DFT results

## ZrPtO4 (I41md)
PBEsol results
remark: doubtful
εs: 22

## SnH₈ (I4̄m2), 1 GPa
LDA results
hole conductivity effective mass (directional harmonic mean): 1.290 m_0

## FeCuNi₃ (Imm2)
PET-OMat-S (machine-learned potential) results
E_form: 0.0 eV atom⁻¹

## Cu₂NiMoO₆ (R3), at the lattice parameters of Mn₂NiMoO₆
PBEsol results
theoretical band gap Eg: 0.0 eV

## NbVF₆ (I4/mmm)
PBEsol results
magnetization M: 0.0 μB per atom

## CdZn2HgSe3Te (Cm), Cm order with 67% unlike pairs
Stillinger-Weber (force field) results
cell volume per atom: 27 Å^3/atom

## PuPt2 (Fd-3m)
HSE06 results
magnetization M: 1.7 μB per atom

## LaY₂O₄I (P4/mmm), at the lattice parameters of LaBi₂O₄I
HSE06 results
theoretical band gap Eg: 3.5 eV

## RbCaCl₃ (P4/mbm)
HSE06 results
cell volume per atom: 31 Å^3/atom

## La₄Al₃ (R3̄)
r2SCAN results
cell volume per atom: 29 Å^3/atom

## Fe8Pt (I4/mmm), no spin
SOGGA results
remark: doubtful: it includes the strain energy of another functional's geometry
ΔE relative to the FM-initialized calculation: 56.92 meV per Fe atom

## Cs3K2AuSb2 (R-3m)
HSE06 results
theoretical density: 4.532 g/cm^3
⟨dNN⟩: 3.341 angstrom
unit cell dimension a: 6.284 angstrom
c-axis length: 29.49 angstrom
average distance from the Sb site to its first coordination shell: 2.674 angstrom